Calculated properties

Task: estimate the rev-vdW-DF2 result for the band of the symmetric Mo-O stretch of O bonded to Mo (one mode per cell) at the reacting site after the step O-H* + MoO2Cl2 → O-MoO2Cl* + HCl on amorphous InGaZnO4 surface with 6.9 OH groups per nm² (1.2 nm² supercell) (remark: not checked against measurements; one small patch, and a learned potential made the glass; the product may have lower forms).
Answer: infrared intensity per cell for polarization perpendicular to the surface 28 km/mol